Simulation summary

| crystal | space group | theory | remark | E$_{form}$ [eV atom⁻¹] | measured |
|---|---|---|---|---|---|
| ZnRuGa intermetallic | Pmmm, No. 47 | SOGGA | - | -0.13 | - |
| Ga$_{4}$NAs$_{2}$P | P3m1, No. 156 | DFT (PBEsol) | - | -0.18 | - |
| LaGaSiN | P4/nmm, No. 129 | DFT (PBEsol) | - | -0.74 | - |
| Ti2Cu5Pd | I4/mmm | HSE06 hybrid DFT | doubtful | -0.01 | - |
| cadmium copper oxide CdCuO$_{2}$ | I$\bar{4}$2d, No. 122 | DFT-LDA | doubtful: it includes the strain energy of another functional's geometry | -0.87 | - |
| Mg$_{2}$CdHgZnS$_{5}$ | Cm, No. 8 | HSE06 hybrid DFT | - | -1.02 | - |
| cobalt aluminum lead silicide Co$_{2}$Al$_{2}$PbSi | Imma, No. 74 | HSE06 hybrid DFT | - | -0.08 | - |
| hafnium nitride | P6$_{3}$/mmc, No. 194 | SCAN | - | -1.95 | HfN (B1, Fm-3m): formation enthalpy -88.2 kcal/mol (298 K) |